Simulation summary

Q: What does r²SCAN+rVV10//rev-vdW-DF2 give for the reaction Ru(acac)2(CO)2* → Ru(CH3C(O)CHC(CH2)O)(acac)(CO)2* + H* on Ru(10-15) precovered with 5.9 Si per nm² (1.69 nm² cell, acac: acetylacetonate) (remark: the same calculation in rev-vdW-DF2 missed its lab check on clean surfaces' barriers; the clean surface was searched harder than the layer)?
A: The change in transition-state energy from the clean surface, with both energies relative to the gas is 1.94 eV.